| Crystal | Space group | Case | Theory | Remark | Highest optical phonon frequency at Γ [1/cm] |
|---|---|---|---|---|---|
| ordered Ga₀.₅Al₀.₅P | C2/m | pressurized to 1 GPa | r2SCAN | without LO-TO splitting | 476 |
| Sr2CuO2F2 | I4/mmm | - | r2SCAN | without LO-TO splitting | 625 |
| ordered In₀.₇₅Ga₀.₂₅ | Pm3̄m | keeping the Mg₃Ga lattice | PBEsol | without LO-TO splitting | 170 |
| AgKO₂ | C2/c | biaxially strained by +1% in the (001) plane | r2SCAN | without LO-TO splitting | 595 |
| BeCd₄SeTe₄ | I4̄m2 | - | SOGGA | without LO-TO splitting | 431 |
| AgNaS | P6₃/mmc | - | PBEsol+D3(BJ) | doubtful: it relaxed to a cell whose proportions differ from the given one's by over 8%; without LO-TO splitting | 247 |
| Mo₂NiRu₃ | P6̄m2 | - | HSE06 | without LO-TO splitting | 292 |
| La₄Se₃Sn | I4/mmm | - | HISS | without LO-TO splitting | 178 |